{"formula": "tin germanide (Sn3Ge)", "sg": "C2/m", "xc": "r2SCAN meta-GGA", "volume [Å³/atom]": 32.1}
{"formula": "lanthanum gallium germanide (LaGaGe)", "sg": "P6/mmm", "xc": "r2SCAN meta-GGA", "formation energy [eV/atom]": -0.81}